{"compound": "L12 PdCu3", "space_group": "Pm-3m", "system": "Mg substituting for Pd, 1 in 8", "method": "HSE06", "remark": "doubtful", "density of states within about 0.4 eV of the Fermi level [states/eV per atom]": 0.197}
{"compound": "Ta2W4PS9Se2", "space_group": "P1", "system": "middle pair", "method": "MACE-MPA-0 (machine-learned potential)", "remark": "doubtful: it includes the strain energy of another functional's geometry", "interaction energy of the pair (negative for attraction) [eV]": -0.021}